* Al(CH2CHCH2)Cl adsorbed on Al/Co-terminated CoAl(110): rev-vdW-DF2 shortest bond from adsorbate Al to surface Co 2.25 Å, shortest bond from adsorbate Al to surface Al 2.79 Å, shortest bond from adsorbate C to surface Co 2.05 Å, longest C-C bond length within the adsorbate 1.49 Å, Al-C bond length within the adsorbate 2.40 Å, Al-Cl bond length within the adsorbate 2.12 Å